First-principles data

[HSE06] Cs2Al2Se3S (Pm) (remark: doubtful: it includes the strain energy of another functional's geometry): energy of mixing from CsAlS2 and CsAlSe2 in the Ama2 structure = -2.310 meV/atom